According to r2SCAN on r2SCAN+rVV10 geometries, an N atom (bonded to 3 C and In) of intact adsorbed (3-dimethylaminopropyl)dimethylindium on clean amorphous InGaZnO4 surface (coverage 0.86 per nm²) (remark: one small patch, and a learned potential made the glass; partly dissociated, with a bond stretched by over 18%; at best metastable, as a reacted form is lower) has a Bader atomic charge q(N) in the electronic ground state of -1.13 e, a Bader charge of N with the core hole (hole charge included) of -1.13 e and an increase in the adsorbate's Bader electron population with the core hole (an overestimate of the charge transfer) of 0.14.